Relaxed structures from a DFT study of O3 adsorbed on GaN(0001), with H on three in four of the top Ga atoms

They can include metastable forms and reference structures, such as a clean host or a free molecule. Learned potentials proposed many of the starting structures, and made any amorphous part.

A slab (Ga48H18N48O3), relaxed in r2SCAN+rVV10 with the first 57 atoms held:
117
Lattice="11.0056 0 0 -5.5028 9.5311 0 0 0 28" pbc="T T F"
H 1.828 0.011 5
H -0.904 1.589 5
H 1.828 3.166 5
H 7.331 3.188 5
H 4.598 4.766 5
H 7.331 6.343 5
H 1.828 6.365 5
H -0.904 7.943 5
H 1.828 9.52 5
N 7.339 0.003 6.02
N 4.586 1.589 5.953
N 10.085 1.589 6.02
N 1.836 3.18 6.02
N 7.339 3.174 6.02
N -0.917 4.766 5.953
N 4.582 4.766 6.02
N -3.667 6.357 6.02
N 1.836 6.351 6.02
N -0.921 7.943 6.02
N 4.586 7.943 5.953
N -3.667 9.528 6.02
Ga 3.708 0.068 6.603
Ga 0.917 1.589 6.64
Ga 6.341 1.589 6.603
Ga 3.708 3.109 6.603
Ga -1.795 3.245 6.603
Ga 0.839 4.766 6.603
Ga 6.42 4.766 6.64
Ga -1.795 6.286 6.603
Ga 3.708 6.422 6.603
Ga 0.917 7.943 6.64
Ga 6.341 7.943 6.603
Ga 3.708 9.463 6.603
N 3.668 0 8.559
N 9.171 0 8.559
N 0.917 1.589 8.559
N 6.42 1.589 8.559
N -1.834 3.177 8.559
N 3.668 3.177 8.559
N 0.917 4.766 8.559
N 6.42 4.766 8.559
N -1.834 6.354 8.559
N 3.668 6.354 8.559
N -4.586 7.943 8.559
N 0.917 7.943 8.559
Ga 1.834 0 9.197
Ga 7.337 0 9.197
Ga -0.917 1.589 9.197
Ga 4.586 1.589 9.197
Ga 1.834 3.177 9.197
Ga 7.337 3.177 9.197
Ga -0.917 4.766 9.197
Ga 4.586 4.766 9.197
Ga -3.668 6.354 9.197
Ga 1.834 6.354 9.197
Ga -0.917 7.943 9.197
Ga 4.586 7.943 9.197
N -0.918 1.589 11.137
N 1.833 3.161 11.122
N 7.339 3.188 11.134
N -0.929 4.767 11.139
N 4.591 4.776 11.134
N 1.839 6.364 11.137
N 7.33 6.356 11.137
N -0.917 7.941 11.137
N 4.586 7.946 11.138
N -3.681 9.53 11.133
N 1.84 9.529 11.134
N 4.588 1.59 11.162
Ga 0.921 4.754 11.718
Ga 0.907 1.581 11.817
Ga 6.457 1.593 11.779
Ga 3.657 3.209 11.768
Ga 9.165 3.164 11.805
Ga 6.421 4.771 11.83
Ga -1.852 6.36 11.783
Ga 3.687 6.366 11.805
Ga 6.411 7.942 11.83
Ga 0.917 7.957 11.786
Ga -1.861 9.512 11.767
Ga 3.678 9.529 11.826
N 0.93 4.738 13.642
N 9.165 0.008 13.739
N 0.91 1.585 13.734
N 6.448 1.595 13.733
N 3.656 3.196 13.729
N 6.412 4.774 13.739
N -1.84 6.372 13.732
N 3.661 6.351 13.75
N 6.413 7.947 13.742
N 0.908 7.95 13.732
N -1.852 9.524 13.729
N -1.838 3.187 13.75
Ga 4.595 1.594 14.011
Ga -0.9 4.775 14.203
Ga 1.82 6.335 14.206
Ga 1.814 3.158 14.423
Ga -0.92 7.948 14.419
Ga 7.363 0.001 14.493
Ga 10.085 1.581 14.481
Ga 7.331 3.214 14.495
Ga 4.603 4.779 14.49
Ga 7.308 6.363 14.489
Ga 4.585 7.962 14.489
Ga -3.707 9.528 14.493
H 1.881 0.03 16.036
H -0.919 1.631 16.029
H 7.323 3.172 16.041
H 1.777 3.298 15.978
H 4.546 4.737 16.036
H -3.637 6.347 16.034
H -0.885 7.92 15.984
H 4.55 7.93 16.036
H 1.78 9.523 16.037
O -0.502 4.951 16.165
O 1.46 6.084 16.166
O 0.208 5.986 16.622

A slab (Ga48H18N48O3), relaxed in r2SCAN+rVV10 with the first 57 atoms held:
117
Lattice="11.0056 0 0 -5.5028 9.5311 0 0 0 28" pbc="T T F"
H 1.828 0.011 5
H -0.904 1.589 5
H 1.828 3.166 5
H 7.331 3.188 5
H 4.598 4.766 5
H 7.331 6.343 5
H 1.828 6.365 5
H -0.904 7.943 5
H 1.828 9.52 5
N 7.339 0.003 6.02
N 4.586 1.589 5.953
N 10.085 1.589 6.02
N 1.836 3.18 6.02
N 7.339 3.174 6.02
N -0.917 4.766 5.953
N 4.582 4.766 6.02
N -3.667 6.357 6.02
N 1.836 6.351 6.02
N -0.921 7.943 6.02
N 4.586 7.943 5.953
N -3.667 9.528 6.02
Ga 3.708 0.068 6.603
Ga 0.917 1.589 6.64
Ga 6.341 1.589 6.603
Ga 3.708 3.109 6.603
Ga -1.795 3.245 6.603
Ga 0.839 4.766 6.603
Ga 6.42 4.766 6.64
Ga -1.795 6.286 6.603
Ga 3.708 6.422 6.603
Ga 0.917 7.943 6.64
Ga 6.341 7.943 6.603
Ga 3.708 9.463 6.603
N 3.668 0 8.559
N 9.171 0 8.559
N 0.917 1.589 8.559
N 6.42 1.589 8.559
N -1.834 3.177 8.559
N 3.668 3.177 8.559
N 0.917 4.766 8.559
N 6.42 4.766 8.559
N -1.834 6.354 8.559
N 3.668 6.354 8.559
N -4.586 7.943 8.559
N 0.917 7.943 8.559
Ga 1.834 0 9.197
Ga 7.337 0 9.197
Ga -0.917 1.589 9.197
Ga 4.586 1.589 9.197
Ga 1.834 3.177 9.197
Ga 7.337 3.177 9.197
Ga -0.917 4.766 9.197
Ga 4.586 4.766 9.197
Ga -3.668 6.354 9.197
Ga 1.834 6.354 9.197
Ga -0.917 7.943 9.197
Ga 4.586 7.943 9.197
N 1.828 0.005 11.13
N 4.589 1.593 11.133
N 10.092 1.572 11.133
N 1.842 3.164 11.132
N 7.324 3.175 11.133
N 4.586 4.763 11.138
N 7.323 6.35 11.14
N 1.84 6.362 11.134
N 4.577 7.939 11.134
N -0.91 7.95 11.139
N 1.833 9.528 11.139
N -0.91 4.749 11.155
Ga -1.841 6.362 11.707
Ga 3.661 0.025 11.775
Ga 0.915 1.591 11.818
Ga 6.416 1.581 11.823
Ga 9.147 3.13 11.77
Ga 3.676 3.175 11.823
Ga 6.405 4.75 11.813
Ga 0.966 4.761 11.771
Ga 3.674 6.351 11.823
Ga 0.935 7.946 11.814
Ga 6.4 7.96 11.776
Ga 3.664 9.521 11.825
N 3.658 0.003 13.706
N 0.918 1.572 13.737
N 6.425 1.591 13.736
N 9.155 3.139 13.721
N 3.669 3.166 13.738
N 0.949 4.755 13.722
N -1.83 6.333 13.686
N 3.651 6.341 13.737
N 6.406 7.942 13.709
N 3.666 9.516 13.74
N 6.417 4.763 13.757
N 0.908 7.936 13.756
Ga -0.893 4.714 13.991
Ga 7.324 6.37 14.239
Ga -0.934 7.956 14.236
Ga -3.671 9.53 14.422
Ga 7.343 0.019 14.492
Ga 4.602 1.599 14.469
Ga 10.098 1.552 14.489
Ga 1.855 3.148 14.49
Ga 7.322 3.163 14.501
Ga 4.56 4.766 14.494
Ga 1.845 6.358 14.502
Ga 4.562 7.931 14.471
H 4.581 1.494 16.014
H -0.922 1.619 16.032
H 1.795 3.186 16.033
H 7.387 3.204 16.044
H 4.595 4.758 16.04
H 1.772 6.319 16.045
H 4.647 7.883 16.016
H -3.6 9.376 15.979
H 1.816 9.513 16.038
O -3.33 6.631 16.173
O -1.371 7.782 16.167
O -2.073 6.738 16.638

A slab (Ga48H18N48O3), relaxed in r2SCAN+rVV10 with the first 57 atoms held:
117
Lattice="11.0056 0 0 -5.5028 9.5311 0 0 0 28" pbc="T T F"
H 1.828 0.011 5
H -0.904 1.589 5
H 1.828 3.166 5
H 7.331 3.188 5
H 4.598 4.766 5
H 7.331 6.343 5
H 1.828 6.365 5
H -0.904 7.943 5
H 1.828 9.52 5
N 7.339 0.003 6.02
N 4.586 1.589 5.953
N 10.085 1.589 6.02
N 1.836 3.18 6.02
N 7.339 3.174 6.02
N -0.917 4.766 5.953
N 4.582 4.766 6.02
N -3.667 6.357 6.02
N 1.836 6.351 6.02
N -0.921 7.943 6.02
N 4.586 7.943 5.953
N -3.667 9.528 6.02
Ga 3.708 0.068 6.603
Ga 0.917 1.589 6.64
Ga 6.341 1.589 6.603
Ga 3.708 3.109 6.603
Ga -1.795 3.245 6.603
Ga 0.839 4.766 6.603
Ga 6.42 4.766 6.64
Ga -1.795 6.286 6.603
Ga 3.708 6.422 6.603
Ga 0.917 7.943 6.64
Ga 6.341 7.943 6.603
Ga 3.708 9.463 6.603
N 3.668 0 8.559
N 9.171 0 8.559
N 0.917 1.589 8.559
N 6.42 1.589 8.559
N -1.834 3.177 8.559
N 3.668 3.177 8.559
N 0.917 4.766 8.559
N 6.42 4.766 8.559
N -1.834 6.354 8.559
N 3.668 6.354 8.559
N -4.586 7.943 8.559
N 0.917 7.943 8.559
Ga 1.834 0 9.197
Ga 7.337 0 9.197
Ga -0.917 1.589 9.197
Ga 4.586 1.589 9.197
Ga 1.834 3.177 9.197
Ga 7.337 3.177 9.197
Ga -0.917 4.766 9.197
Ga 4.586 4.766 9.197
Ga -3.668 6.354 9.197
Ga 1.834 6.354 9.197
Ga -0.917 7.943 9.197
Ga 4.586 7.943 9.197
N 1.827 0 11.132
N 7.336 -0.001 11.135
N -0.917 1.601 11.14
N 1.838 3.155 11.122
N 7.344 3.185 11.144
N -0.928 4.766 11.134
N 4.594 4.775 11.138
N 7.34 6.345 11.135
N 1.828 6.362 11.136
N -0.918 7.941 11.135
N 4.593 1.587 11.161
N 4.582 7.941 11.175
Ga 0.911 4.742 11.726
Ga 9.161 0.034 11.78
Ga 0.91 1.579 11.821
Ga 6.454 1.597 11.785
Ga -1.832 3.185 11.831
Ga 3.665 3.2 11.766
Ga 6.428 4.766 11.834
Ga 3.653 6.33 11.778
Ga -1.837 6.354 11.807
Ga -4.554 7.933 11.781
Ga 0.906 7.956 11.796
Ga -1.852 9.512 11.772
N 0.938 4.718 13.63
N 9.157 0.028 13.741
N 0.912 1.575 13.735
N 3.688 3.203 13.717
N 6.418 4.767 13.742
N -1.834 6.37 13.737
N -4.571 7.934 13.737
N 0.901 7.949 13.729
N -1.859 9.528 13.734
N 6.453 1.581 13.753
N -1.822 3.196 13.779
N 3.627 6.337 13.8
Ga 4.593 1.593 14.03
Ga 4.584 7.954 14.028
Ga 1.743 6.312 14.234
Ga -0.874 4.79 14.323
Ga 1.843 3.155 14.381
Ga -0.941 7.951 14.45
Ga 1.809 0.019 14.508
Ga -0.896 1.612 14.505
Ga 7.345 3.208 14.506
Ga 4.623 4.747 14.532
Ga 7.342 6.328 14.494
Ga 1.832 9.512 14.491
H -3.658 6.363 16.041
H -0.886 8.007 16.017
H 1.838 9.434 16.043
H -3.674 9.472 16.048
H 10.096 1.56 16.052
H 7.32 3.166 16.054
H 4.635 4.8 16.071
O -0.285 5.048 16.131
O 0.827 6.02 16.111
O 2.13 3.217 16.152
H 0.344 6.833 16.381
H 1.351 3.464 16.663

A slab (Ga48H18N48O3), relaxed in r2SCAN+rVV10 with the first 57 atoms held:
117
Lattice="11.0056 0 0 -5.5028 9.5311 0 0 0 28" pbc="T T F"
H 1.828 0.011 5
H -0.904 1.589 5
H 1.828 3.166 5
H 7.331 3.188 5
H 4.598 4.766 5
H 7.331 6.343 5
H 1.828 6.365 5
H -0.904 7.943 5
H 1.828 9.52 5
N 7.339 0.003 6.02
N 4.586 1.589 5.953
N 10.085 1.589 6.02
N 1.836 3.18 6.02
N 7.339 3.174 6.02
N -0.917 4.766 5.953
N 4.582 4.766 6.02
N -3.667 6.357 6.02
N 1.836 6.351 6.02
N -0.921 7.943 6.02
N 4.586 7.943 5.953
N -3.667 9.528 6.02
Ga 3.708 0.068 6.603
Ga 0.917 1.589 6.64
Ga 6.341 1.589 6.603
Ga 3.708 3.109 6.603
Ga -1.795 3.245 6.603
Ga 0.839 4.766 6.603
Ga 6.42 4.766 6.64
Ga -1.795 6.286 6.603
Ga 3.708 6.422 6.603
Ga 0.917 7.943 6.64
Ga 6.341 7.943 6.603
Ga 3.708 9.463 6.603
N 3.668 0 8.559
N 9.171 0 8.559
N 0.917 1.589 8.559
N 6.42 1.589 8.559
N -1.834 3.177 8.559
N 3.668 3.177 8.559
N 0.917 4.766 8.559
N 6.42 4.766 8.559
N -1.834 6.354 8.559
N 3.668 6.354 8.559
N -4.586 7.943 8.559
N 0.917 7.943 8.559
Ga 1.834 0 9.197
Ga 7.337 0 9.197
Ga -0.917 1.589 9.197
Ga 4.586 1.589 9.197
Ga 1.834 3.177 9.197
Ga 7.337 3.177 9.197
Ga -0.917 4.766 9.197
Ga 4.586 4.766 9.197
Ga -3.668 6.354 9.197
Ga 1.834 6.354 9.197
Ga -0.917 7.943 9.197
Ga 4.586 7.943 9.197
N 1.834 0.001 11.134
N 7.326 0.003 11.145
N -0.913 1.587 11.134
N 4.59 1.581 11.138
N 1.83 3.168 11.134
N 7.327 3.171 11.14
N 4.605 4.78 11.123
N -3.664 6.35 11.132
N 1.823 6.356 11.139
N -0.909 7.947 11.135
N -0.914 4.764 11.172
N 4.582 7.949 11.161
Ga 3.683 3.19 11.728
Ga 9.149 0.027 11.785
Ga 0.914 1.577 11.809
Ga 6.417 1.589 11.826
Ga 9.151 3.15 11.78
Ga 0.945 4.76 11.784
Ga 6.435 4.765 11.823
Ga 3.651 6.337 11.765
Ga -1.841 6.384 11.781
Ga -4.562 7.938 11.773
Ga 0.915 7.947 11.833
Ga -1.837 9.523 11.791
N 3.688 3.224 13.635
N 9.154 0.03 13.749
N 0.918 1.573 13.734
N 9.155 3.15 13.736
N 6.443 4.772 13.735
N 3.64 6.349 13.719
N -1.834 6.376 13.74
N -4.575 7.926 13.733
N 0.918 7.939 13.746
N -1.852 9.52 13.73
N 6.391 1.594 13.789
N 0.946 4.741 13.789
Ga -0.928 4.757 14.025
Ga 4.574 7.946 14.027
Ga 4.523 1.621 14.219
Ga 1.894 3.128 14.328
Ga 4.615 4.776 14.388
Ga -0.899 1.595 14.499
Ga 7.313 3.194 14.522
Ga 7.332 6.329 14.511
Ga 1.829 6.386 14.513
Ga -0.897 7.957 14.485
Ga -3.683 9.517 14.452
Ga 1.805 9.522 14.51
H -0.88 1.614 16.047
H -3.61 6.393 16.05
H -0.934 7.997 16.036
H -3.67 9.483 16.018
O 3.591 1.926 16.116
O 2.457 2.87 16.139
H 7.41 3.179 16.061
H 1.832 6.337 16.059
H 1.842 9.515 16.058
O 4.714 4.844 16.178
H 3.135 1.107 16.406
H 3.949 4.445 16.608

A slab (Ga48H18N48O3, net moment 1 μB), relaxed in r2SCAN+rVV10 with the first 57 atoms held:
117
Lattice="11.0056 0 0 -5.5028 9.5311 0 0 0 28" pbc="T T F"
H 1.828 0.011 5
H -0.904 1.589 5
H 1.828 3.166 5
H 7.331 3.188 5
H 4.598 4.766 5
H 7.331 6.343 5
H 1.828 6.365 5
H -0.904 7.943 5
H 1.828 9.52 5
N 7.339 0.003 6.02
N 4.586 1.589 5.953
N 10.085 1.589 6.02
N 1.836 3.18 6.02
N 7.339 3.174 6.02
N -0.917 4.766 5.953
N 4.582 4.766 6.02
N -3.667 6.357 6.02
N 1.836 6.351 6.02
N -0.921 7.943 6.02
N 4.586 7.943 5.953
N -3.667 9.528 6.02
Ga 3.708 0.068 6.603
Ga 0.917 1.589 6.64
Ga 6.341 1.589 6.603
Ga 3.708 3.109 6.603
Ga -1.795 3.245 6.603
Ga 0.839 4.766 6.603
Ga 6.42 4.766 6.64
Ga -1.795 6.286 6.603
Ga 3.708 6.422 6.603
Ga 0.917 7.943 6.64
Ga 6.341 7.943 6.603
Ga 3.708 9.463 6.603
N 3.668 0 8.559
N 9.171 0 8.559
N 0.917 1.589 8.559
N 6.42 1.589 8.559
N -1.834 3.177 8.559
N 3.668 3.177 8.559
N 0.917 4.766 8.559
N 6.42 4.766 8.559
N -1.834 6.354 8.559
N 3.668 6.354 8.559
N -4.586 7.943 8.559
N 0.917 7.943 8.559
Ga 1.834 0 9.197
Ga 7.337 0 9.197
Ga -0.917 1.589 9.197
Ga 4.586 1.589 9.197
Ga 1.834 3.177 9.197
Ga 7.337 3.177 9.197
Ga -0.917 4.766 9.197
Ga 4.586 4.766 9.197
Ga -3.668 6.354 9.197
Ga 1.834 6.354 9.197
Ga -0.917 7.943 9.197
Ga 4.586 7.943 9.197
N 10.085 1.587 11.138
N 1.83 3.158 11.126
N 7.342 3.185 11.138
N -0.922 4.763 11.143
N 4.589 4.775 11.136
N 7.33 6.35 11.135
N 1.833 6.356 11.142
N -0.918 7.937 11.13
N 4.582 7.94 11.141
N -3.683 9.522 11.132
N 1.839 9.523 11.133
N 4.588 1.585 11.16
Ga 0.906 1.573 11.818
Ga 6.458 1.587 11.775
Ga 3.656 3.202 11.767
Ga 9.17 3.167 11.818
Ga 0.921 4.747 11.754
Ga 6.42 4.767 11.828
Ga -1.849 6.358 11.798
Ga 3.675 6.36 11.816
Ga 6.409 7.932 11.825
Ga 0.909 7.951 11.802
Ga -1.86 9.501 11.77
Ga 3.674 9.525 11.824
N 9.166 0.002 13.736
N 0.909 1.568 13.725
N 6.452 1.591 13.732
N 3.664 3.189 13.718
N 0.944 4.716 13.687
N 6.411 4.769 13.738
N -1.834 6.37 13.725
N 0.904 7.948 13.726
N 6.412 7.932 13.739
N -1.848 9.513 13.721
N -1.83 3.189 13.762
N 3.653 6.348 13.76
Ga 4.597 1.587 14.005
Ga -0.886 4.797 14.257
Ga 1.803 6.343 14.261
Ga -0.908 1.588 14.503
Ga 1.837 3.132 14.47
Ga 7.343 3.217 14.508
Ga 4.604 4.782 14.506
Ga -3.672 6.368 14.496
Ga -0.913 7.95 14.499
Ga 4.592 7.966 14.502
Ga -3.69 9.529 14.493
Ga 1.86 9.526 14.498
H 1.871 0.006 16.036
H -0.906 1.597 16.047
H 1.872 3.142 16.012
H 4.559 4.715 16.048
H -3.627 6.329 16.04
H 4.56 7.933 16.046
H -0.935 7.999 16.04
H 1.795 9.515 16.041
H 7.32 3.169 16.051
O -0.586 5.074 16.19
O 1.41 6.22 16.19
O 0.633 5.261 16.734

A slab (Ga48H18N48O3, net moment 1 μB), relaxed in r2SCAN+rVV10 with the first 57 atoms held:
117
Lattice="11.0056 0 0 -5.5028 9.5311 0 0 0 28" pbc="T T F"
H 1.828 0.011 5
H -0.904 1.589 5
H 1.828 3.166 5
H 7.331 3.188 5
H 4.598 4.766 5
H 7.331 6.343 5
H 1.828 6.365 5
H -0.904 7.943 5
H 1.828 9.52 5
N 7.339 0.003 6.02
N 4.586 1.589 5.953
N 10.085 1.589 6.02
N 1.836 3.18 6.02
N 7.339 3.174 6.02
N -0.917 4.766 5.953
N 4.582 4.766 6.02
N -3.667 6.357 6.02
N 1.836 6.351 6.02
N -0.921 7.943 6.02
N 4.586 7.943 5.953
N -3.667 9.528 6.02
Ga 3.708 0.068 6.603
Ga 0.917 1.589 6.64
Ga 6.341 1.589 6.603
Ga 3.708 3.109 6.603
Ga -1.795 3.245 6.603
Ga 0.839 4.766 6.603
Ga 6.42 4.766 6.64
Ga -1.795 6.286 6.603
Ga 3.708 6.422 6.603
Ga 0.917 7.943 6.64
Ga 6.341 7.943 6.603
Ga 3.708 9.463 6.603
N 3.668 0 8.559
N 9.171 0 8.559
N 0.917 1.589 8.559
N 6.42 1.589 8.559
N -1.834 3.177 8.559
N 3.668 3.177 8.559
N 0.917 4.766 8.559
N 6.42 4.766 8.559
N -1.834 6.354 8.559
N 3.668 6.354 8.559
N -4.586 7.943 8.559
N 0.917 7.943 8.559
Ga 1.834 0 9.197
Ga 7.337 0 9.197
Ga -0.917 1.589 9.197
Ga 4.586 1.589 9.197
Ga 1.834 3.177 9.197
Ga 7.337 3.177 9.197
Ga -0.917 4.766 9.197
Ga 4.586 4.766 9.197
Ga -3.668 6.354 9.197
Ga 1.834 6.354 9.197
Ga -0.917 7.943 9.197
Ga 4.586 7.943 9.197
N 1.827 0.005 11.131
N 4.585 1.591 11.136
N 10.09 1.572 11.133
N 1.841 3.164 11.132
N 7.322 3.174 11.136
N 4.585 4.763 11.14
N 1.84 6.363 11.136
N 7.321 6.351 11.139
N 4.581 7.939 11.136
N -0.91 7.954 11.139
N 1.833 9.528 11.14
N -0.91 4.748 11.156
Ga -1.842 6.364 11.705
Ga 3.655 0.022 11.796
Ga 0.913 1.587 11.823
Ga 6.411 1.578 11.826
Ga 9.145 3.129 11.769
Ga 3.673 3.172 11.825
Ga 0.966 4.76 11.767
Ga 6.405 4.751 11.818
Ga 3.675 6.353 11.824
Ga 0.932 7.946 11.817
Ga 6.403 7.96 11.796
Ga 3.664 9.519 11.826
N 3.653 0.01 13.724
N 0.912 1.585 13.732
N 6.421 1.596 13.738
N 9.155 3.144 13.723
N 3.666 3.178 13.739
N 0.952 4.763 13.721
N -1.822 6.339 13.674
N 3.659 6.351 13.736
N -4.586 7.954 13.725
N 3.668 9.519 13.74
N 6.422 4.772 13.758
N 0.91 7.943 13.757
Ga -0.892 4.726 13.985
Ga -3.664 6.379 14.257
Ga -0.932 7.963 14.254
Ga 1.831 0.026 14.496
Ga 7.349 0.032 14.504
Ga -0.9 1.568 14.499
Ga 4.602 1.611 14.494
Ga 1.857 3.159 14.499
Ga 7.324 3.174 14.508
Ga 4.573 4.78 14.505
Ga 1.855 6.375 14.508
Ga 4.58 7.949 14.496
H 4.579 1.547 16.037
H -0.928 1.621 16.041
H 1.794 3.197 16.041
H 7.384 3.201 16.05
H 4.601 4.776 16.049
H 1.792 6.325 16.049
H 4.629 7.913 16.039
H -3.671 9.527 16.04
H 1.817 9.524 16.048
O -3.268 6.536 16.185
O -1.283 7.701 16.182
O -2.005 6.66 16.647
